DFT results

HSE12 gives trigonal Ga1 In2 Sb3 (space group P3m1, no. 156) a computed minimum vertical band gap of 0.386 eV. PBEsol+D3(BJ)-ATM gives tetragonal Cs4 Se1 Te1 (space group P4/mmm, no. 123) a static relative permittivity of 6. r²SCAN+D3(BJ) predicts that trigonal Se6 Sn1 Ta1 Ti1 (space group P3m1, no. 156) ((101̄0) biaxial strain, ε∥ = +2%, ε⊥ = 0) (remark: without LO-TO splitting) has a top zone-centre optical mode of 291 cm-1. LDA (VWN) predicts that cubic Co1 Pt7 (space group Fm3̄m, no. 225) (remark: doubtful) has a magnetic moment per atom of 0.4 μB/atom. SevenNet-l3i5 (machine-learned potential) predicts that hexagonal Al3 Ir2 Pt1 Ti3 (space group P6̄2m, no. 189) (remark: without LO-TO splitting) has a top zone-centre optical mode of 353 cm-1. PET-OMAD-S (machine-learned potential) predicts that L12 PdCu₃ (space group Pm3̄m, no. 221) has a lowest ω_opt(Γ) (< 0 if imaginary) of 147.2 cm-1. GGA-PBEsol predicts that tetragonal Cu1 Rh5 (space group P4/mmm, no. 123) (at 8 GPa) has a lowest ω_opt(Γ) (< 0 if imaginary) of 100.3 cm-1. MS0 gives orthorhombic Al1 Ga1 P1 Sb1 (space group Pmm2, no. 25) (+3% equibiaxial strain in (010)) a volume per atom of 26 Å³ per atom. PBEsol+DMFT predicts that Si6MoWCo4 (space group I4/mmm) has a maximum long-time d-shell magnetic moment in the paramagnetic phase of 0.178 Bohr magnetons, a max. d-shell μ_inst of 1.731 Bohr magnetons and a quasiparticle mass enhancement of 1.165. GGA-PBEsol predicts that tetragonal Hf1 Mg1 Sc2 (space group P4/mmm, no. 123) has a room-temperature resistivity of 56 μΩ-cm. SevenNet-l3i5 (machine-learned potential) predicts that Ru3Ga (space group Fm-3m) (on the lattice of Fe3Ga) (remark: without LO-TO splitting) has a top zone-centre optical mode of 268 cm-1. SevenNet-0 (machine-learned potential) gives tetragonal Au2 Cu3 (space group I4/mmm, no. 139) a lowest ω_opt(Γ) (< 0 if imaginary) of 64.68 cm-1. LDA (VWN) predicts that orthorhombic Cd1 Se3 Zn2 (space group Cmc2₁, no. 36) (remark: doubtful: it includes the strain energy of another functional's geometry) has a CdSe–ZnSe mixing energy (P63mc endmembers as reference) of 1.842 meV atom⁻¹. r²SCAN predicts that trigonal Hg1 Pb1 Se1 Te1 (space group P3m1, no. 156) (keeping the CdHgSeTe lattice) (remark: doubtful: a control may not isolate what it is meant to, or may not be quite as described) has a lowest ω_opt(Γ) (< 0 if imaginary) of -25.71 cm-1. GGA-PBEsol predicts that monoclinic C1 Ge2 Si4 Sn1 (space group Cm, no. 8) (-3% equibiaxial strain in (001)) has a ⟨σ∥⟩ (tension positive) of -4.954 GPa. GGA-PBEsol gives Sr2LaCu (space group P4mm) (remark: without LO-TO splitting) a top zone-centre optical mode of 111 cm-1.